* CsNa2BiBr6 in R3: r2SCAN+rVV10 m_h* (ab plane) 5.7 m_e, hole effective mass along [001] 3.9 m_e
* NiSiAsP2 in Cm: r²SCAN N(E_F) 0.30 per eV per atom
* Sr3In4Ge4 in Immm: r²SCAN E_form -0.4 eV/atom
* MgVP2O7 in P2_1/c: r2SCAN+U 46 component of the elastic stiffness tensor in Voigt notation -23.4 GPa
* SrP in P-62m: r²SCAN r²SCAN bandgap excluding SOC 0.76 eV
* Sr2AgGe2Si in Fmmm: r²SCAN 11 component of the elastic stiffness tensor in Voigt notation 146 GPa, 12 component of the elastic stiffness tensor in Voigt notation 20.0 GPa, 13 component of the elastic stiffness tensor in Voigt notation 39.8 GPa, 22 component of the elastic stiffness tensor in Voigt notation 85.6 GPa, 23 component of the elastic stiffness tensor in Voigt notation 19.0 GPa, 33 component of the elastic stiffness tensor in Voigt notation 146 GPa
* TaVSe3 in C2/m: r2SCAN+rVV10 logarithmic derivative of the magnetic moment with respect to volume 2.40, inverse volume compressibility 35.2 GPa
* Ta5W4Pt in P4/mmm: r²SCAN unscreened Drude ħω_p 4.69 eV, smallest principal value of unscreened ħω_p 3.97 eV, lowest plasmon frequency 23.52 eV, LSPR quality factor −ε′/ε″ (λ = 633 nm) 0.17, solar absorptance α_s (opaque) 36 %, T_vis of a 10 nm film 22 %
* La5Sn2C2 in Pbam: r²SCAN 44 component of the elastic stiffness tensor in Voigt notation 39.1 GPa, 55 component of the elastic stiffness tensor in Voigt notation 36.8 GPa, 66 component of the elastic stiffness tensor in Voigt notation 18.1 GPa
* CaSnBi in Cmcm: r2SCAN+rVV10 occupation n_5s per Sn atom 1.7, occupied Sn 5s band center relative to the Fermi level -6.84 eV, occupation n_5p per Sn atom 2.8, occupied Sn 5p band center relative to the Fermi level -2.37 eV, occupation n_6s per Bi atom 1.9, occupied Bi 6s band center relative to the Fermi level -10.91 eV
* C22H36CoN6O12 in P-1: r2SCAN+rVV10 magnetic moment on the cobalt atom 2.59 Bohr magnetons
* Ba2Pt3SbO12 in R-3m: HSE computed bandgap E_g for a single spin orientation 3.28 eV
* Ba3Pd2Zn2 in Immm: r²SCAN 11 component of the elastic stiffness tensor in Voigt notation 52.9 GPa, 12 component of the elastic stiffness tensor in Voigt notation 21.0 GPa, 13 component of the elastic stiffness tensor in Voigt notation 22.3 GPa, 22 component of the elastic stiffness tensor in Voigt notation 49.3 GPa, 23 component of the elastic stiffness tensor in Voigt notation 22.0 GPa, 33 component of the elastic stiffness tensor in Voigt notation 30.2 GPa
* Li3Tl in Fm-3m: r²SCAN average interband ε₂ between 800 and 2500 nm 18
* C8H18Cl3O5Pr in P-1: r2SCAN+rVV10 m_e* at 14° from the ab-plane normal 19 m_e
* CaY2Au in Cmcm: r²SCAN mean atoms-in-molecules (AIM) charge on Ca 1.23 e, mean atoms-in-molecules (AIM) charge on Y 0.72 e, mean atoms-in-molecules (AIM) charge on Au -2.67 e
* RbFe2Br8 in C2/m: r²SCAN site-averaged Fe spin moment (incl. induced contributions) 4.46 Bohr magnetons
* BaSnSiSe4 in P2_1/m: r2SCAN + spin-orbit coupling valence-band spin splitting Δ_v 0.00 meV, valence-band spin-splitting coefficient α 0.00 eV Å, spin splitting Δ_CB 0.00 meV, spin-splitting parameter α of the conduction band 0.00 eV Å
* BaRh2In5 in Immm: r²SCAN real permittivity ε′ at 633 nm -7.3, Im(ε) at 633 nm 17
* Na5AtBr4 in C2/m: HSE computed minimum direct energy gap 3.86 eV, computed band gap including spin-orbit coupling 3.31 eV, computed minimum direct band gap with spin-orbit coupling 3.31 eV
* Sc2AgGa3 in P3m1: r²SCAN ε_2^inter(3 eV) 17, ε_2^inter(5 eV) 9.5
* ordered Na1.5Li1.5VF6 in R-3c: HSE computed energy band gap 3.6 eV
* K2PuBr4Cl2 in C2/m: r2SCAN+rVV10 net spin moment 0.4 μB per atom
* Mg3Rh2Ga in Fd-3m: r²SCAN N(E_F) 0.34 per eV per atom